DFT-PBEsol gives a free-standing 2D crystal of calcium dichloride (CaCl2) (uniaxial strain of -3% in the sheet plane, transverse to the shortest primitive vector) an ionization potential of 8.22 eV. DFT-PBE predicts that LaBiAl2O6 in P-3m1 has a lattice constant a of 3.656 Å, a lattice constant c of 11.66 Å, a density of 6.125 g/cm³ and a mean distance to the nearest neighbour of 1.977 Å. hybrid DFT (HSE06) predicts that PbVO3 in P4mm, no. 99 (+1.6% isotropic strain within the (110) plane) has a net moment of 0.20 μB per atom. DFT-PBE predicts that AgCuAl2 in Pmmm, no. 47 (at the lattice parameters of AgCuIn2) has a density of states within about 0.2 eV of the Fermi level of 0.362 states/eV per atom and a mean Fermi velocity of 9.084 10⁵ m/s. PBE0@PBE gives Al4AsSb3 in I-42m, no. 121 a calculated smallest direct gap of 2.244 eV. DFT-PBEsol gives B1 magnesium selenide a volume of 20.2 Å³ per atom. DFT (r2SCAN) gives HfVN2 in P4/mmm, no. 123 (remark: not the ground state) a net moment of 0.53 μB per atom. DFT-PBEsol gives Hf3ZrO8 in P-4m2, no. 115 (+0.8% isotropic strain within the (100) plane) (remark: doubtful) a hole mass (harmonic mean over directions) of 1.156 m_e. DFT-PBEsol predicts that Mg7S5Se2 in I-4m2, no. 119 has a density of 2.464 g/cm³, a mean distance to the nearest neighbour of 2.469 Å, a lattice constant a of 4.057 Å, a lattice constant c of 40.01 Å and a mean distance from the Mg site to its 4 nearest neighbours of 2.482 Å. DFT-PBE gives LiCd5O3F5 in R3m, no. 160 a calculated band gap of 0.91 eV. DFT-PBE predicts that MnFePtNi in Pmmm (+1.6% uniaxial strain along [100]) has a longest distance from Mn to its first shell of neighbours of 2.657 Å and a mean transverse strain of -0.712 %. DFT-PBE predicts that TiCoAl in P3m1, no. 156 has an elastic constant C44 of 34.95 GPa. DFT-PBEsol predicts that VTaC2 in I41/amd (+1% uniaxial strain along [100]) has a density of states within about 0.2 eV of the Fermi level of 0.501 states/eV per atom, an energy relative to the unstrained cell of 2.079 meV/atom and a uniaxial stress, positive in tension of 6.490 GPa. HSE06@PBE predicts that Zr3Se2S4 in P-1, no. 2 has a calculated band gap of 1.61 eV. DFT-PBE gives TiWRh2 in P4/mmm, no. 123 (+0.8% isotropic strain within the (001) plane) a volume of 15.1 Å³ per atom. PBE+U gives CrV3O6F2 in Amm2, no. 38 an energy of formation of -2.62 eV per atom. PET-OMat-S (machine-learned potential) predicts that rock-salt LaP in Fm-3m (+2.4% biaxial strain in the (001) plane, other dimensions held) has a lowest optical phonon at the zone centre (negative if imaginary) of 106.8 cm⁻¹. HSE06+D3(BJ)-ATM gives HfZrTi2O8 in Pmm2 (+3.6% uniaxial strain along [001]) a calculated smallest direct gap of 3.840 eV. GFN1-xTB (tight binding) gives Al5BP6 in Cm, no. 8 a shear modulus (Hill average) of 40.92 GPa and a Young's modulus (Hill average) of 104.1 GPa. DFT-PBE predicts that Mo4Cr4CN7 in P3m1 (+1.6% biaxial strain in the (0001) plane) (remark: doubtful) has a density of states within about 0.4 eV of the Fermi level of 0.611 states/eV per atom, an energy relative to the unstrained cell of 9.413 meV/atom and a mean in-plane stress, positive in tension of 10.02 GPa. rev-vdW-DF2 gives β-stannous sulfide in Cmcm, no. 63 an energy of formation of -0.59 eV per atom. Experiment gives SnS (Pnma) a formation enthalpy of -101.8 kJ/mol (298 K). DFT (r2SCAN) gives Co2CuPtAl4 in P1, no. 1 (-0.8% [001] uniaxial strain) a calculated band gap of 0.00 eV. DFT (LDA) predicts that a free-standing 2D crystal of VSSe (at the lattice parameters of MoSSe) (remark: doubtful) has a work function of 5.91 eV. DFT-PBE gives BaSr2Ta3O9 in Cmmm, no. 65 (at the lattice parameters of BaSr2Ru3O9) a mean distance to the nearest neighbour of 2.152 Å and a mean distance from the Ta site to its 6 nearest neighbours of 1.996 Å.